First-principles data

## cubic lanthanum hafnate (110) with a tetragonal molybdenum disilicide (101) overlayer
r²SCAN+rVV10 results
minimum distance across the interface d_min: 1.68 Å
interfacial dipole shift: 1.93 eV

## ScSi on Si(110)
r²SCAN results
specific interfacial energy: 1.02 J/m²

## P6/mmm ScB2(0001) on Pmc21 ScAlN2(010) [wurtzite (10-10)]
r²SCAN+rVV10 results
minimum distance across the interface d_min: 1.47 Å
interfacial dipole shift: 3.66 eV

## film of chalcopyrite magnesium germanium phosphide (001) on cubic cadmium sulfide (100)
r²SCAN+rVV10 with HSE06 band edges results
VBM of MgGeP2 relative to CdS: 0.433 eV
CBM of MgGeP2 relative to CdS: 0.408 eV

## rock-salt potassium fluoride (100) with an orthorhombic platinum digermanide (010) overlayer
r²SCAN+rVV10 results
minimum distance across the interface d_min: 2.02 Å
interfacial dipole shift: 2.68 eV

## cubic strontium oxide (100) contacted by hexagonal molybdenum mononitride (10-10)
r²SCAN+rVV10 with HSE06 band edges results
remark: this method failed a lab check: a barrier's change between two metals on one substrate
n-type barrier height: 1.95 eV
p-type barrier height: 2.83 eV

## cubic boron nitride (100) with a tetragonal barium orthostannate (001) overlayer
r²SCAN+rVV10 results
interface separation energy: 1.34 J/m²
minimum distance across the interface d_min: 1.39 Å
interfacial dipole shift: -3.66 eV

## η2-CuAl (C2/m), (40-1) surface
r²SCAN results
surface energy per unit area: 1.48 J/m²